First-principles data

Task: estimate the PBEsol ΔSCF on r2SCAN+rVV10 geometries result for a surface Ti atom (bonded to 8 Si, and to O of the adsorbate; 0.2 Å above the adsorbate-free surface's top heavy atom) beside intact adsorbed MoOCl4 on pristine C54 TiSi2(001) (adsorbed at an areal density of 0.64/nm²) (remark: its lab check passed, but had no case like this; the thin slab distorts; the surface is metastable, as it has a lower form; partly dissociated, with a bond stretched by over 18%; at best metastable, as a reacted form is lower).
Answer: Ti 2p3/2 core-level shift with respect to the substrate line 0.77 eV

Task: estimate the r2SCAN ΔSCF on r2SCAN+rVV10 geometries result for a surface Ti atom (bonded to 5 O, and to C of the adsorbate; 0.7 Å below the adsorbate-free surface's top heavy atom) beside intact adsorbed pyrrole on clean (101)-oriented anatase-type TiO2 surface (adsorbed at an areal density of 0.86/nm²) (remark: less sure, as electrons probably drifted into a level that the hole pulls down; less sure for a transition metal in a compound).
Answer: Ti 2p3/2 core-level shift with respect to the substrate line -0.14 eV and relaxation contribution to the Ti 2p3/2 chemical shift with respect to the substrate peak 0.05 eV